First-principles data

Task: estimate the PET-OMAD-S (machine-learned potential) result for Rb4Pt2S2TeSe [Cm].
Answer: volume 29 A^3/atom

Task: estimate the HSE03 result for MnZn$_2$CoSe$_4$ [P$\bar{4}$2m, no. 111].
Answer: maximum atom-resolved spin moment 4.414 μB